Simulation summary

rev-vdW-DF2 predicts that ZrSSe [P63mc] has an average volume per atom of 23.9 Å³ per atom. PBE+D3(BJ) predicts that Y4O4SeTe [C2/m] has a ρ of 5.782 g/cm^3, a cell length a of 12.72 angstrom, a b-axis length of 3.850 angstrom, a β angle of the conventional unit cell of 107.3 degrees and a mean distance between the Y site and its first-shell neighbors of 2.216 angstrom. PET-OMat-S (machine-learned potential) gives Rb2Cs2PCl [R-3m] an elastic tensor component C44 of 5.20 GPa. PET-OMat-S (machine-learned potential) predicts that trigonal Cd5ZnS5Se [No. 157] has a formation energy from the elements of -0.66 eV/atom. GGA-PBEsol gives Pd3Ru3GeSi2 [P-6] a calculated band gap of 0.00 eV. GGA-PBEsol predicts that hexagonal HfAl [No. 187] (-2% strain applied along the [1-100] axis) has an average volume per atom of 19.0 Å³ per atom. PET-OMAD-S (machine-learned potential) predicts that Ta2MoS8 [Cmmm] has a lowest q = 0 optical phonon frequency ν_opt (minus sign if imaginary) of 13.81 cm⁻¹. DFT-LDA gives monoclinic ordered Ge0.5Si0.5SSe [No. 5] (+1% strain along the [001] axis, no transverse cell relaxation) (remark: without LO-TO splitting) a highest phonon wavenumber at q = 0 (without LO–TO splitting) of 513 cm⁻¹. PBE+U gives KCoHf2F11 [C2/m] a net spin moment of 0.20 μB/atom. PET-MAD-S 1.6 (machine-learned potential) predicts that GaAl2As3 [P3m1] has a VRH shear modulus G of 39.99 GPa and an E_Hill of 100.1 GPa. GGA-PBEsol predicts that tetragonal TiGa [No. 123] (lattice fixed to that of MnGa) has an average nearest-neighbor distance of 2.602 angstrom and a mean distance between the titanium site and the 12 closest atoms of 2.625 angstrom. GGA-PBE gives a sheet of CaSn3O4 (+3% biaxial strain in its plane) an average nearest-neighbor distance of 2.203 angstrom, a geometric thickness (center to center of the outermost atoms) of 2.167 angstrom, a minimum first-shell distance around O of 2.133 angstrom and a maximum distance from O to its first-shell neighbors of 2.377 angstrom. GGA-PBEsol gives orthorhombic ordered AlP0.25As0.75 [No. 25] an average volume per atom of 22.3 Å³ per atom. PBE+U predicts that orthorhombic CaVMn2O7 [No. 59] has a formation energy from the elements of -2.15 eV/atom. rSCAN gives monoclinic ordered Sn0.25Ge0.75S [No. 6] an electron effective mass of 0.25 m₀. In experiments on As2O3 (monoclinic, P21/c), the band gap is 4.0 eV. r2SCAN meta-GGA predicts that As2O3 [Fdd2] has a calculated smallest valence-to-conduction band gap at the same k-point of 4.002 eV.